DFT results

intermetallic Sc3Zn2In in P4/mmm, no. 123, Mg incorporated on the In sublattice, with 25% magnesium | r2SCAN+D3(BJ) | N(E) within ~0.4 eV of E_F: 0.686 states/eV per atom
Sc2CS in P6_3/mmc, no. 194 | hybrid DFT (HSE06) | N(E) within ~0.4 eV of E_F: 0.016 states/eV per atom